Calculated properties

1. tetragonal (P42/nmc) ZrO2 with Al on 6.25% of the cation sites and Ta on 6.25% of the cation sites, clamped to the polar phase's (001) plane at 0% biaxial strain, in its own lowest orientation, one quasi-random Zr28Al2Ta2O64 cell: r²SCAN (remark: the same calculation in r2SCAN+rVV10 missed its lab check; the tetragonal cell is distorted, and is tetragonal only on average) mean static permittivity (at fixed strain) 38.3, static permittivity normal to the film (at fixed strain, with its fourfold axis in the film's plane) 47.9, lowest principal static permittivity (at fixed strain) 18.4, middle principal static permittivity (at fixed strain) 44.4, highest principal static permittivity (at fixed strain) 52.0
2. zinc blende GeSi (space group F4̄3m, #216), iron in an interstitial position: DD-RSH-CAM distance from the Fe atom to its nearest neighbour, Si (charge +2) 2.50 Å, distance from the Fe atom to its nearest neighbour, Si (charge +1) 2.44 Å, distance from the Fe atom to its nearest neighbour, Si (charge 0) 2.43 Å
3. HCOO adsorbed on (0001)-oriented Ru precovered with ethylbenzene at 1.3 × 10¹⁴ molecules/cm², 1.59 nm² cell, PhEt: ethylbenzene: r2SCAN+rVV10//rev-vdW-DF2 (remark: the same calculation in rev-vdW-DF2 missed its lab check on clean surfaces) formation energy (against H2O(g), CH4(g) and H2(g)) 0.65 eV
4. vacuum-separated ZrO₂ (100) slab containing 6 cation planes and constructed from the antipolar orthorhombic structure (space group Pbca), indices referred to a 10.1 × 5.3 × 5.1 Å cell, 1 O adsorbed as peroxide per 27 Å² surface cell on each side: one-shot HSE06 on r2SCAN+rVV10 orbitals and geometries (remark: not checked against measurements; the k-mesh can miss a band edge) ionisation energy (mean of both faces) 8.05 eV, electron affinity (mean of both faces) 2.96 eV, computed band gap (counting any surface states) 5.1 eV
5. amorphous In-Zn oxide (In:Zn = 1:3), Zn atom (bonded to 4 O; 2.86 Å from the defect) at interstitial H (charge +1; as a hydroxyl; nearest metals Zn at 2.4 Å, Zn at 2.4 Å, Zn at 2.5 Å, Zn at 2.9 Å and Zn at 2.9 Å): r²SCAN (remark: such values missed their lab check; a learned potential made the glass; the sign means little, as η is near 1) quadrupole coupling C_Q of ⁶⁷Zn 21.9 MHz, field-gradient asymmetry η 0.99
6. amorphous In-Ga-Zn oxide (In:Ga:Zn = 1:3:2), O atom (bonded to 1 In, 1 Ga and 1 Zn; 3.83 Å from the defect) at interstitial H (charge +1; as a hydroxyl; nearest metals Zn at 2.4 Å, Zn at 2.5 Å, Ga at 2.6 Å, Zn at 2.7 Å and In at 2.7 Å): LAK on r2SCAN geometries (remark: such values missed their lab check; a learned potential made the glass) quadrupole coupling C_Q of ¹⁷O 4.87 MHz
7. CH₂C(CH)NC(CH₃)NC(CH₂)CH₂ dissociation into CH₂C(CH₂)NC(CH₃)NCCH₂ and CH on the Ni-terminated (100) surface of δ-Ni₂Si (lattice axes b < a < c): r2SCAN+rVV10//rev-vdW-DF2 (remark: not checked against measurements) reaction energy (each species adsorbed separately) 0.78 eV
8. B2 HgMg, crystal structure from r2SCAN: LAK + Boltzmann transport with a constant mean free path (remark: the same calculation in r2SCAN missed its lab check; the mean Hall coefficient's sign depends on the scattering that is assumed) ordinary weak-field Hall coefficient at 295 K (negative if electron-like) -0.249 ×10⁻¹⁰ m³/C
9. hydroxylated α-cristobalite SiO₂(101) (4.9 OH/nm², single silanols), etch step (*O)2SnF2 + HF(g) → (*O)SnF3···*OH (HF adding across the Sn-O back bond; once the site has reacted with 1 HF; Sn in place of the reacting Si atom; the site also has a dative bond to *OH), 1.63 nm² supercell: transition-state theory on rev-vdW-DF2//r2SCAN+rVV10 (remark: r2SCAN+rVV10 missed its lab check on barriers) log10 of the rate of crossing the barrier in s⁻¹ (from the gas at 1 Torr, per free site, 600 °C) 4.3, log10 of the rate constant of crossing the barrier in s⁻¹ (from the adsorbed state, 25 °C) 10.4, log10 of the rate constant of crossing the barrier in s⁻¹ (from the adsorbed state, 250 °C) 11.3, log10 of the rate constant of crossing the barrier in s⁻¹ (from the adsorbed state, 600 °C) 11.9
10. cleavage of hydrogen from surface-bound CH₃CH₂C, with CH₃CHC and H both staying adsorbed, on Mo₃Si(110) terminated by silicon: rev-vdW-DF2 (remark: this method missed its lab check) activation barrier from the adsorbed reactant 0.48 eV
11. removal of one bromine atom from an isolated SbClBr₂ molecule to leave SbClBr: r2SCAN-D4//ωB97X-D3(BJ) (remark: not checked against measurements) bond dissociation energy at 0 K 2.82 eV
12. atomic C adsorbed on Mo/Si-terminated tetragonal MoSi2(110): rev-vdW-DF2 (remark: this method missed its lab check) formation energy (against CH4(g) and H2(g)) 1.41 eV